crystal; symmetry; system; method; remark; electron effective mass [m_e]
HfZr3Se8; R-3m; sheet, 1 layer; rVV10; -; 0.35
Y6SiC2I6; C2/m; -; r2SCAN+D3(BJ); doubtful; 0.50
GeC7; Cm; -; TPSS; doubtful; 0.49
TiSnPtS4Se2; Cm; -; LDA; doubtful; 1.21